When Ta4SnC2As (P-6m2) is calculated with r2SCAN, the density of states N(E) averaged over approximately EF ± 0.2 eV is 0.377 states/eV per atom. When YAlCO (R-3m) is calculated with HSE06, the calculated direct band gap is 1.968 eV. When BaIrF6 (R-3m) (+0.75% biaxial strain in the (11-20) plane) is calculated with v2-sregTM, the net spin moment is 0.12 μB/atom. When Co3Si (P6_3/mmc) (+1% isotropic strain within the (10-10) plane) is calculated with r2SCAN, the wavenumber of the lowest-lying optical phonon at the Brillouin zone centre (negative if imaginary) is 45.89 cm-1.